First-principles data

Al2O3 on the cation-terminated (001) face of In0.5Ga0.5As, O vacancy (charge 0; 4.5 Å into the amorphous Al2O3 from the interface; nearest its centre are Al at 1.7 Å, Al at 1.9 Å and Al at 2.0 Å) in a stack
functional: PBEsol on HSE06 geometries
remark: atoms' shifts narrowly missed their lab check; one small model of the interface; the alloy is an ordered stand-in
defect-induced initial-state Al 2p CLS of a single atom at 1.7 Å from the centre of the defect: 0.06 eV
defect-induced initial-state Al 2p CLS of a single atom at 1.9 Å from the centre of the defect: 0.16 eV
defect-induced initial-state Al 2p CLS of a single atom at 2.0 Å from the centre of the defect: 0.23 eV
mean defect-induced chemical shift of the oxygen 1s binding energy (initial state, 2 atoms at 2.6 Å from the defect centre): 0.10 eV
defect-induced initial-state O 1s binding-energy shift for one atom 2.7 Å from the defect center (lower-valued of 2 site types at that distance): 0.13 eV
defect-induced initial-state O 1s binding-energy shift for one atom 2.7 Å from the defect center (higher-valued of 2 site types at that distance): 0.27 eV

amorphous ZrO2 on an amorphous Al2O3 substrate, interstitial H (charge -1; 0.3 Å into the amorphous ZrO2 from the interface; nearest its centre are H at 0.0 Å, Al at 1.7 Å and Zr at 1.9 Å) in a stack
functional: PBEsol on HSE06 geometries
remark: atoms' shifts narrowly missed their lab check; one small model of the interface
defect-induced initial-state Al 2p CLS of a single atom at 3.4 Å from the centre of the defect: -0.24 eV
defect-induced initial-state O 1s binding-energy shift for one atom 3.5 Å from the defect center (lower-valued of 2 site types at that distance): -0.37 eV
defect-induced initial-state O 1s binding-energy shift for one atom 3.5 Å from the defect center (higher-valued of 2 site types at that distance): -0.15 eV